Simulation summary

Rb2Zn2BeSe4(0 0 1) slab [Ibam, no. 72]
functional: r2SCAN
surface energy: 0.30 J m-2

Hf11Nb5N16 [Cm]
functional: r2SCAN
net magnetization: 0.00 Bohr magnetons per atom

YIn3N4 [I-42m, no. 121]
functional: HSE06+D3
volume: 15.7 Å^3/atom

CuMg30BSe32 [P-43m]
functional: HSEsol
volume: 25.3 Å^3/atom